| formula | case | theory | remark | result |
|---|---|---|---|---|
| t-ZrO₂ (101) slab in vacuum (P42/nmc, 6 cation layers) | Miller indices based on a 3.6 × 3.6 × 5.2 Å unit cell, unpassivated, 2 Lu_Zr + 1 V_O per 45 Å² cell, Lu in the first subsurface cation layer | r2SCAN+rVV10 | not checked against measurements | mean effective co-ordination number of lutetium 7.45; mean Lu–ligand bond length 2.277 angstrom; mean Bader charge qB of lutetium 2.15 e; distance between the two closest Lu atoms 3.63 angstrom; shortest Lu–vacancy distance d(Lu–V_O) 4.07 angstrom; average change in the vectors between bonded atoms far from any dopant 0.02 angstrom |
| Ga vacancy near the interface of a HfO₂ layer on a GaN(0001) substrate | GaN side of interface 2, the N-face (000-1) of GaN facing HfO₂, 4.2 Å in, 4 N neighbours | DFT-HSE06 | one site in one model; the defect moves or rebonds away from this site; includes a wider rearrangement of the stack; not converged with the cell's size; this method missed its lab check | vertical transition level relative to the valence band maximum of GaN, q = +4 → +3 1.20 eV; structural relaxation energy after vertical charging, q = +4 to q = +3 0.68 eV; vertical transition level relative to the valence band maximum of GaN, q = +3 → +4 -0.14 eV; structural relaxation energy after vertical charging, q = +3 to q = +4 0.66 eV; configuration-coordinate difference ΔQ between the +4 and +3 charge states 2.1 amu^½ Å |
| SiCl₃OCH(CH₃)₂* dissociating to CH₃CH(CH₃)O* + SiCl₃* on Si/Ti-terminated C54 TiSi₂(131) in the a < b < c axis convention | - | harmonic transition-state theory on rev-vdW-DF2 | this method missed its lab check on barriers; the path may rise further; a lower path, on which other bonds change too, may exist; only an estimate, as no saddle converged; further bonds break past the saddle | log10 kf(200 °C) in s⁻¹ 2.6; log10 kf(300 °C) in s⁻¹ 4.1; log10 kf(400 °C) in s⁻¹ 5.3; common logarithm of the rate constant of the back reaction in s⁻¹ per site, at 300 °C and unit coverages -13.0; common logarithm of the reaction probability per molecule striking the surface from the gas at 300 °C -3.8 |
| interstitial hydrogen in amorphous indium tungsten oxide (In:W = 5:1) | mean value over the sites | DD-PBE0 + transition-state theory with r2SCAN prefactors | a learned potential made the glass; not checked against measurements; leaves out hops that are too fast for the theory, which lowers the mean | log10(k/s⁻¹) for the lowest-barrier proton transfer between O atoms at 250 °C, q = +1 5.4; log10(k/s⁻¹) for the lowest-barrier proton transfer between O atoms at 400 °C, q = +1 7.1 |